[DFT (PBEsol)] half-Heusler MgPdSb (remark: not checked against measurements): product ρλ of resistivity and mean free path (constant mean free path) = 11.3 ×10⁻¹⁶ Ω m²